tetragonal Nb-Mn compound Nb₂Mn (space group I4/mmm) was studied in DFT (PBEsol), where its atomic volume equals 15.2 Å³/atom.
CaAc2O4 (space group I4/mmm) was studied in r2SCAN meta-GGA, where its computed Eg^dir equals 2.975 eV.